r2SCAN+rVV10 gives a 4-atom Fe cluster on hydroxylated monoclinic HfO2(-111), with 2.3 terminal OH and 2.3 bridging OH per nm² (remark: this method missed its lab check; reactions weren't searched for, so a lower one may exist) an energy difference E(surface bonds broken) − E(lowest intact form) of -0.02 eV. PBEsol gives a Ni cluster with 4 atoms on θ-TaN(0001), the next N sites being fully occupied by NH (remark: an idealized termination; the same calculation in r2SCAN+rVV10 missed its lab check; reactions weren't searched for, so a lower one may exist) an energy difference E(surface bonds broken) − E(lowest intact form) of -0.89 eV.